First-principles data

Crystal & Space group & System & Functional & Remark & Energy difference ΔE with respect to the P3m1 ordered configuration [meV per atom] \\
\hline
trigonal MoRuIrO6 & P-3m1 & P-3m1 ordered phase, 33% dissimilar pairs & DFT-LDA & not the ground state; doubtful: it includes the strain energy of another functional's geometry & 2.820 \\
trigonal HfAlNbN3 & P-3m1 & P-3m1 ordered phase, 33% dissimilar pairs & LAK & doubtful: it includes the strain energy of another functional's geometry & 18.16 \\
hexagonal WSSe & P-6m2 & P-6m2 ordered phase, 7% dissimilar pairs & rev-vdW-DF2 & - & 0.860 \\
trigonal Nb3TiSi2Sn2 & P-3m1 & P-3m1 ordered phase, 20% dissimilar pairs & OFR2 & doubtful: it includes the strain energy of another functional's geometry & 1.287 \\
HfNbMo2N4 & P-3m1 & P-3m1 order with 33% unlike pairs & BLYP & doubtful: it includes the strain energy of another functional's geometry & -0.271 \\
hexagonal Au2SnBi & P-6m2 & P-6m2 ordered phase, 50% dissimilar pairs & DFT-LDA & doubtful: it includes the strain energy of another functional's geometry & 0.182 \\
hexagonal Ti3TaAl2N2 & P-6m2 & - & r²SCAN & doubtful & 6.073 \\